Calculated properties

| Formula | Space group | Case | Functional | Remark | Result | measured |
|---|---|---|---|---|---|---|
| BiFeO₃ | P6₃cm, hexagonal | - | r²SCAN+rVV10 | - | volumetric mass density 7.85 g/cc; energy relative to competing phases 100 meV/atom; atomization energy per atom 4.65 eV per atom | BiFeO3 (R3c): density 8.31 g/cm³ (polycrystal, pycnometer) |
| Au₂VSb | I4/mmm, tetragonal | - | r²SCAN+rVV10 | - | mean atomic volume 19.1 A^3/atom | - |
| YCo | I4₁/amd, tetragonal | - | r²SCAN, by a search for non-collinear orders | - | net magnetic moment (non-collinear calculation) 0.00 μB per formula unit | - |
| Ga2HfO5 | C2/c | - | the learned potential PET-MAD, at its own relaxed structure and not DFT's | - | MLIP-relaxed volume 12.45 A^3/atom; MLIP formation energy (MLIP-relaxed structures) -2.540 eV per atom; MLIP energy above competing phases (MLIP-relaxed structures) 196 meV/atom | - |
| CrAs | P4/nmm, tetragonal | - | r²SCAN+rVV10 | - | enthalpy of formation -0.29 eV per atom | - |
| Ru4B | P-6m2 | - | r²SCAN | - | magnetic moment per atom 0.00 μB per atom | - |
| MnS | R3̄m, rhombohedral | - | HSE06 | - | calculated band gap 3.18 eV | - |
| LiCo₂Rh | P3m1, trigonal | - | r²SCAN | - | mean atomic volume 12.0 A^3/atom | - |
| Sc₂Ni₄Cu₂Ga₅ | Pm3̄, cubic | - | r²SCAN | - | mean atomic volume 13.7 A^3/atom | - |
| ZnTiN2 | I-42d | reaction: uptake_O2 | the RPA on a reaction (on r²SCAN's orbitals, with some energies from r²SCAN) | with the correction of another form of a product | RPA energy released on O₂ uptake 6.41 eV per molecule | - |
| Cu3V2O8 | R-3m | - | r²SCAN+U | - | maximum local magnetic moment 0.71 μB; magnetisation μ0M 0.00 T; energy by which FM order is favored over the best competing order -9 meV per magnetic atom | - |
| Mn₆FeIr₄Ga | I4̄m2, tetragonal | - | r²SCAN | - | calculated band gap 0.00 eV | - |
| ordered Cs₀.₅Li₀.₅Cl | P4/nmm, tetragonal | - | PBE0 | - | magnetic moment per atom 0.00 μB per atom | - |
| ordered Ba₀.₅Sr₀.₅ZrO₃ | Imm2, orthorhombic | - | r²SCAN | - | enthalpy of formation -3.58 eV per atom | - |
| Ra₂Ba₃Pb₂Te₄ | R3̄m, rhombohedral | - | HSE06 with spin-orbit coupling | - | offset of the lowest direct bandgap above the fundamental bandgap (HSE06 hybrid functional with spin–orbit interaction) 0.10 eV; HSE06 band gap reduction due to spin-orbit coupling -0.37 eV; Eg (HSE06, no SOC) 0.00 eV | - |
| La₃MoO₆ | P1, triclinic | - | r²SCAN | - | enthalpy of formation -3.25 eV per atom | - |